Computed values

| Compound | Case | Theory | Remark | Result |
|---|---|---|---|---|
| the gas-phase silylation Hf(N(CH3)2)3Cp + SiH4 → Hf(N(CH3)2)3(SiH3) + CpH | - | transition-state theory with Eckart tunneling on ωB97M-V//ωB97X-D3(BJ) | not checked against measurements | log10 of the per-collision reaction probability at 100 °C in the high-pressure limit -39.3; log10 of the per-collision reaction probability at 200 °C in the high-pressure limit -31.9; log10 of the per-collision reaction probability at 300 °C in the high-pressure limit -27.0; log10 of the per-collision reaction probability at 400 °C in the high-pressure limit -23.6 |
| gaseous LaCl3(py) | name: trichloro(pyridine)lanthanum | ωB97X-D3(BJ) | - | center-to-ligand d_min(La–Cl) 2.617 angstrom; longest center-to-ligand La–Cl distance 2.629 angstrom; distance between the lanthanum and nitrogen atoms 2.584 angstrom; smallest chlorine–lanthanum–chlorine angle 117 °; largest chlorine–lanthanum–chlorine bond angle 123 °; narrowest Cl–La–N angle 92 ° |